Calculated properties

4H-SiC, Mg incorporated on the Si sublattice paired with Ga incorporated on the Si sublattice, 4H polytype, charge -1, spin 1, on the hexagonal site of Si and the quasi-cubic site of Si, about C1 symmetry, nucleus: Mg with 4 C at 2.06 to 2.16 Å, part of the defect, 2.11 Å from the atom with the most spin by DD-PBE0 on HSE06 geometries (remark: the ground state is unsure; the isotropic part lacks core polarization) → isotropic ²⁵Mg hyperfine coupling a 4.83 MHz, axial ²⁵Mg hyperfine coupling b (A∥ = a + 2b) 1.69 MHz
MgO (space group Fm-3m), Pt on Mg's site, charge -1, spin 1/2, about D4h symmetry, nucleus: Mg with 6 O at 1.89 to 2.14 Å, 4.34 Å from the atom with the most spin, mean of 2 alike by HSE06 (remark: the isotropic part lacks core polarization) → isotropic ²⁵Mg hyperfine coupling a 1.04 MHz, axial ²⁵Mg hyperfine coupling b (A∥ = a + 2b) 0.01 MHz